DFT results

According to HSE06 on r²SCAN+rVV10 geometries, anatase TiO2 with 1 Sc for Ti and 1 V for Ti in 16 formula units (lowest arrangement found, stress-free) (remark: the same calculation in r2SCAN+rVV10 missed its lab check; these methods wrongly put other TiO2 phases below rutile) has an E − E_rutile of -79.8 meV per formula unit.

At the DFT-PBEsol level, anatase TiO2 with 1 La for Ti and 1 Sb for Ti in 16 formula units (lowest arrangement found, stress-free) (remark: the same calculation in r2SCAN+rVV10 missed its lab check; the rutile cell is partly reconstructed; the rutile cell can't hold a distortion that may lower it; these methods wrongly put other TiO2 phases below rutile) shows an E − E_rutile of -39.8 meV per formula unit.

At the r²SCAN+rVV10 level, α-PbO₂-type TiO₂ with 1 Ga and 1 P both substituting for Ti per 8 formula units (lowest arrangement found, stress-free) (remark: this method missed its lab check; these methods wrongly put other TiO2 phases below rutile; the α-PbO2-type cell's phonons weren't tested) shows an E − E_rutile of -4.4 meV per formula unit.